First-principles data

## Mn2Ge (manganese germanide) [P63/mmc, No. 194], Mn-site As (AsMn) (11-fold site), 1 in 24
DFT-r2SCAN results
a-axis length: 4.272 Å
lattice constant c: 5.324 Å
average of the 11 shortest interatomic distances from the doping site: 2.689 Å
relative change in mean atomic volume: 1.897 %